Computed values

| Formula | Space group | Method | Result | experimental value |
|---|---|---|---|---|
| elpasolite Cs₂NaInCl₆ | - | r2SCAN+rVV10 | density ρ 3.57 g/cm3; decomposition energy (negative if stable) -21 meV atom⁻¹; cohesive energy (E_coh) 3.37 eV/atom | - |
| Mg₂CdSe₃ | Cc, monoclinic | r2SCAN+rVV10 | density ρ 4.11 g/cm3; decomposition energy (negative if stable) 17 meV atom⁻¹; cohesive energy (E_coh) 3.39 eV/atom | - |
| Yb₂NiCdSn₂ | Pmc2₁, orthorhombic | r2SCAN meta-GGA | density ρ 9.16 g/cm3; decomposition energy (negative if stable) 47 meV atom⁻¹; cohesive energy (E_coh) 3.25 eV/atom; D(E_F) 0.83 per eV per atom | - |
| Li₇SrCo₁₀Al₁₂ | Amm2, orthorhombic | r2SCAN meta-GGA | density ρ 3.93 g/cm3; decomposition energy (negative if stable) 41 meV atom⁻¹; cohesive energy (E_coh) 3.79 eV/atom; D(E_F) 0.32 per eV per atom | - |
| CaRuO₄ | Pbcn, orthorhombic | r2SCAN+rVV10 | density ρ 4.40 g/cm3; decomposition energy (negative if stable) 12 meV atom⁻¹; cohesive energy (E_coh) 5.24 eV/atom | - |
| ordered CrSe₀.₂₅S₀.₇₅ | I4/mmm, tetragonal | r2SCAN+rVV10 | density ρ 4.79 g/cm3; decomposition energy (negative if stable) 26 meV atom⁻¹; cohesive energy (E_coh) 4.20 eV/atom; D(E_F) 0.38 per eV per atom | - |
| TiSb₁₂O₂₀ | I23, cubic | r2SCAN meta-GGA | density ρ 6.09 g/cm3; cohesive energy (E_coh) 4.29 eV/atom | - |
| Ga₃Te₂S | C2/m, monoclinic | optB86b-vdW | density ρ 4.93 g/cm3; decomposition energy (negative if stable) 37 meV atom⁻¹ | - |
| ordered In₀.₅Ga₀.₅Te | P6₃mc, hexagonal | r2SCAN+rVV10 | density ρ 5.56 g/cm3; decomposition energy (negative if stable) 24 meV atom⁻¹; cohesive energy (E_coh) 3.07 eV/atom | - |
| Hf₁₂PdZn₄Bi₂ | Cmmm, orthorhombic | r2SCAN+rVV10 | density ρ 12.15 g/cm3; cohesive energy (E_coh) 5.33 eV/atom; D(E_F) 0.62 per eV per atom | - |
| LaLuS₃ | Pnma, orthorhombic | r2SCAN meta-GGA | density ρ 5.85 g/cm3; cohesive energy (E_coh) 5.84 eV/atom | - |
| FrAt | Pm-3m | r2SCAN+rVV10 | density ρ 6.88 g/cm3; decomposition energy (negative if stable) -290 meV atom⁻¹ | - |
| BaNi₄O₈ | R-3m, rhombohedral | r2SCAN+U | density ρ 4.68 g/cm3; decomposition energy (negative if stable) 48 meV atom⁻¹ | - |
| Sr₄Sn₂MoO₁₀ | P2₁/c, monoclinic | r2SCAN meta-GGA | density ρ 6.00 g/cm3; decomposition energy (negative if stable) 28 meV atom⁻¹; cohesive energy (E_coh) 5.39 eV/atom | - |
| Ir₅Si₁₁ | Im-3m, cubic | r2SCAN meta-GGA | density ρ 8.60 g/cm3; cohesive energy (E_coh) 5.93 eV/atom; D(E_F) 0.24 per eV per atom | - |
| Hf4Zr2Sn3N4 | P3m1 | r2SCAN meta-GGA | density ρ 10.48 g/cm3; decomposition energy (negative if stable) 98 meV atom⁻¹; cohesive energy (E_coh) 6.33 eV/atom; D(E_F) 0.20 per eV per atom | - |
| CaY₂Th₂Se₈ | R-3m, rhombohedral | r2SCAN+rVV10 | density ρ 5.54 g/cm3; decomposition energy (negative if stable) 105 meV atom⁻¹; cohesive energy (E_coh) 5.52 eV/atom | - |
| LaPt4In | F-43m | r2SCAN meta-GGA | density ρ 15.05 g/cm3; decomposition energy (negative if stable) -6 meV atom⁻¹; cohesive energy (E_coh) 5.74 eV/atom; D(E_F) 0.47 per eV per atom | - |
| NaBiTeS | P21/m | r2SCAN+rVV10 | density ρ 5.92 g/cm3; decomposition energy (negative if stable) 24 meV atom⁻¹; cohesive energy (E_coh) 3.06 eV/atom | - |
| Na₂Ge₂O₅ | P2₁/c, monoclinic | r2SCAN meta-GGA | density ρ 3.55 g/cm3; decomposition energy (negative if stable) 17 meV atom⁻¹; cohesive energy (E_coh) 4.58 eV/atom | - |
| rocksalt YP | - | r2SCAN meta-GGA | density ρ 4.34 g/cm3; decomposition energy (negative if stable) -271 meV atom⁻¹; cohesive energy (E_coh) 5.64 eV/atom; D(E_F) 0.07 per eV per atom | density 4.32 g/cm³ (X-ray), cohesive energy 1051 kJ/mol (heats of formation) |
| Ti₂O₃F₂ | Cmmm, orthorhombic | r2SCAN+rVV10 | density ρ 3.41 g/cm3; decomposition energy (negative if stable) 22 meV atom⁻¹; cohesive energy (E_coh) 6.36 eV/atom | - |
| PbLa3Sb4S12 | P1 | r2SCAN+rVV10 | density ρ 5.05 g/cm3; decomposition energy (negative if stable) 64 meV atom⁻¹; cohesive energy (E_coh) 4.33 eV/atom; D(E_F) 0.33 per eV per atom | - |
| Ge₂ClF₃ | P2₁3, cubic | r2SCAN meta-GGA | density ρ 3.67 g/cm3; decomposition energy (negative if stable) 36 meV atom⁻¹; cohesive energy (E_coh) 3.78 eV/atom | - |